DFT results

Ti5ZnAl4 (P4/mmm, no. 123); PET-MAD-S 1.6 (machine-learned potential) (remark: without LO-TO splitting); top zone-centre optical mode 331 1/cm
Cd3HgS2Se2 (R3m), +3.38% shear strain between [0001] and [11-20]; HSE (remark: without LO-TO splitting); top zone-centre optical mode 283 1/cm
stannite Cu2CdSiTe4 (I-42m), +1% biaxial strain in the (001) plane; PET-OMAD-S (machine-learned potential) (remark: without LO-TO splitting); top zone-centre optical mode 342 1/cm
barium fluorotitanate (R-3m, no. 166); r²SCAN (remark: without LO-TO splitting); top zone-centre optical mode 618 1/cm
SbPTeSe2 (Cm, no. 8); rVV10 (remark: without LO-TO splitting); top zone-centre optical mode 307 1/cm
NaCuF6 (R-3m, no. 166), under 1.5 GPa; HSE (remark: without LO-TO splitting); top zone-centre optical mode 687 1/cm
Mg2AgZn2Hg (C2/m, no. 12); PET-OMat-S (machine-learned potential) (remark: without LO-TO splitting); top zone-centre optical mode 244 1/cm
Cu3BiTe4 (I4/mmm, no. 139); PET-OMat-S (machine-learned potential) (remark: without LO-TO splitting); top zone-centre optical mode 194 1/cm
InAl3P3As (Pmm2), +1.5% biaxial strain in the (001) plane, other dimensions held; r²SCAN (remark: without LO-TO splitting); top zone-centre optical mode 433 1/cm
In4GaAs3Sb2 (R3m, no. 160); N12 (remark: without LO-TO splitting); top zone-centre optical mode 218 1/cm
Sc2AlN3 (Pmmm, no. 47); GGA-PBEsol (remark: without LO-TO splitting); top zone-centre optical mode 730 1/cm
RbIn4I5 (I4/m); GGA-PBEsol (remark: without LO-TO splitting); top zone-centre optical mode 112 1/cm
ReB2-type ruthenium diboride, uniaxial [0001] strain of +2%; PET-OMAD-S (machine-learned potential) (remark: without LO-TO splitting); top zone-centre optical mode 717 1/cm
SrSn2Te3 (P-3m1, no. 164); PET-OMAD-S (machine-learned potential) (remark: without LO-TO splitting); top zone-centre optical mode 136 1/cm
Se5S3 (P1, no. 1), under 8 GPa; HSE06+D3 (remark: without LO-TO splitting); top zone-centre optical mode 438 1/cm
Ti2Ge (P4/nmm, no. 129); LDA (remark: without LO-TO splitting); top zone-centre optical mode 347 1/cm
NbSiP (P4/nmm, no. 129), [001]–[110] shear strain: +1.5%; r²SCAN (remark: without LO-TO splitting); top zone-centre optical mode 458 1/cm
In2Ni2Te (P-6m2, no. 187); PET-OMat-S (machine-learned potential) (remark: without LO-TO splitting); top zone-centre optical mode 281 1/cm
Ca2AuZn6 (P-3m1, no. 164); SevenNet-l3i5 (machine-learned potential) (remark: without LO-TO splitting); top zone-centre optical mode 169 1/cm
In2GaAsSb2 (P3m1, no. 156); SG4 (remark: without LO-TO splitting); top zone-centre optical mode 214 1/cm
Sb2SnSe5 (P1), -1.6% biaxial strain in the (001) plane; rVV10 (remark: without LO-TO splitting); top zone-centre optical mode 226 1/cm
YNiB2 (Amm2, no. 38), under 2 GPa; HSE (remark: without LO-TO splitting); top zone-centre optical mode 1050 1/cm
LaMgNi2Ga2 (P-3m1, no. 164), under 6 GPa; GGA-PBEsol (remark: without LO-TO splitting); top zone-centre optical mode 328 1/cm
Ba2LaSbO6 (Fm-3m); HSE (remark: without LO-TO splitting); top zone-centre optical mode 765 1/cm
Sr4Sb2O (I4mm), -1.2% biaxial strain in the (001) plane; r²SCAN (remark: without LO-TO splitting); top zone-centre optical mode 313 1/cm
SrIrGa3 (I4mm, no. 107); SevenNet-l3i5 (machine-learned potential) (remark: without LO-TO splitting); top zone-centre optical mode 197 1/cm
NaPS2 (C2/c, no. 15), at the lattice parameters of NaAsS2; N12 (remark: without LO-TO splitting); top zone-centre optical mode 485 1/cm
TiVPd2Si4 (P4/mmm, no. 123); HSE (remark: without LO-TO splitting); top zone-centre optical mode 359 1/cm
PtSSe (C2/m, no. 12); r2SCAN+rVV10 (remark: without LO-TO splitting); top zone-centre optical mode 337 1/cm
Ag2CO3 (P21/m), -0.75% biaxial strain in the (010) plane; r²SCAN (remark: without LO-TO splitting); top zone-centre optical mode 1516 1/cm
BaAs2 (P21/m); GGA-PBEsol (remark: without LO-TO splitting); top zone-centre optical mode 231 1/cm
Al2BiPTe4 (P2/m, no. 10); GGA-PBEsol (remark: without LO-TO splitting); top zone-centre optical mode 252 1/cm